crystal  symmetry  system  method  refractive index n at 589 nm with SOC (below the direct band gap)  optical birefringence at λ = 589 nm (spin-orbit interaction included, provided ħω is below the direct bandgap)
YBi2O4Cl  #123  gap: HSE06, wavelength: 589, thickness: 500  PBE with spin-orbit coupling, by independent particles and with the shift to HSE06's gap, at 589 nm  2.43  0.132
Hg3Ta2O2F8  P1  gap: HSE06, wavelength: 589, thickness: 500  r2SCAN with spin-orbit coupling, by independent particles and with the shift to HSE06's gap, at 589 nm  2.62  1.86